DFT results

Mo$_{2}$TiSi$_{6}$(001) [C222] / r2SCAN (remark: on the MoSi2 side of (001), nearest to Mo and Si) / E$_{ads}$(dissociated H$_{2}$, adjacent fragments, r2SCAN): -0.43 eV
Si: silicon with 3 P added and 4 Si removed, in charge state +1, structure 351e65 / PBEsol / E − E$_{initial}$: -1.13 eV
OsThSi$_{3}$(105) [I4mm] / r2SCAN / specific surface energy: 1.74 J m⁻²
niobium oxytrichloride (NbOCl$_{3}$) [Cc], (22$\bar{1}$) face / r2SCAN+rVV10 / specific surface energy: 0.19 J m⁻²
NbSiAs2Te [P3m1] / r2SCAN+rVV10 (remark: the magnetic order is undecided) / magnetization M: 0.18 μ_B/atom
ZB indium arsenide(110) / r2SCAN+rVV10 / specific surface energy: 0.69 J m⁻²; vs measured: surface energy 0.43 J/m² (single crystal, (110) face, indentation)
cubic thallium(I) iodide / r2SCAN+rVV10 / magnetization M: 0.00 μ_B/atom
ThRhC2 [Amm2], (211) surface / r2SCAN / specific surface energy: 1.60 J m⁻²
Ni$_{2}$Gd [Fd$\bar{3}$m] / r2SCAN / atomic volume: 15.2 Å³/atom
NiCuBa$_{2}$N$_{2}$ [Pmmm] / r2SCAN / calculated density: 6.19 g/cm^3 / atomisation energy per atom: 4.15 eV per atom / D(E$_{F}$): 0.29 per eV per atom
Cd$_{2}$Ir$_{4}$B$_{3}$(001) [Pmm2] / r2SCAN+rVV10 / specific surface energy: 1.01 J m⁻²
nickel monoboride (NiB) [Cmcm] / r2SCAN / calculated density: 7.31 g/cm^3 / E$_{hull}$ (compound itself excluded from the hull): 2 meV per atom / atomisation energy per atom: 5.67 eV per atom / D(E$_{F}$): 0.26 per eV per atom; vs measured: density 7.13 g/cm³ (CrB type)
Ni2ErGe2 [I4/mmm] / r2SCAN / calculated density: 9.13 g/cm^3 / E$_{hull}$ (compound itself excluded from the hull): -51 meV per atom / D(E$_{F}$): 0.60 per eV per atom
ZnPt$_{5}$P [P4/mmm] / r2SCAN / calculated density: 16.96 g/cm^3 / E$_{hull}$ (compound itself excluded from the hull): -44 meV per atom / atomisation energy per atom: 5.22 eV per atom / D(E$_{F}$): 0.40 per eV per atom
La2SbI2 [R-3m] / rev-vdW-DF2 / magnetization M: 0.00 μ_B/atom
ThOSe [P4/nmm], (100) surface / HSE06, with the vacuum from r2SCAN+rVV10 / HSE06 ionisation potential (IP): 4.57 eV / EA (HSE06): 3.00 eV